crystal  space group  system  theory  work function [eV]
Al3Pt2 (10-10) surface  P-3m1, no. 164  14.6 Å film  r²SCAN+D3(BJ)-ATM  4.7
SnPtSe4  -  Bi substituting for Sn in a sheet, 16.7% Bi  PBEsol  5.3
VPtNi  Imm2  (010) surface, 5.5 Å film  PBE  4.5
ZrSnS4  P2/m  sheet, 4 layers  rev-vdW-DF2  6.7
Mo3Nb2 (100) surface  C2/m, no. 12  6.5 Å film  PBEsol  3.8
Si2CGe (100) surface  P-4m2, no. 115  8.7 Å film  PBEsol  4.5
TiSe  -  (001) film, about 9 Å thick, with B for the outermost Se  PBE  4.2
SnCuAg2 (100) surface  Pmn21, no. 31  7.1 Å film  PBEsol  4.6
La2CCl  R-3m  (11-20) surface, 5.7 Å film  PBE  1.8
C2As2Te  P-3m1  sheet, 1 layer  PBEsol+D3(BJ)  4.7
rhombohedral Ni3S2 (0001) surface  -  9.3 Å film  PBEsol  5.3
NiCoCaAs2 (100) surface  I-4m2, no. 119  4.0 Å film  PBEsol  4.6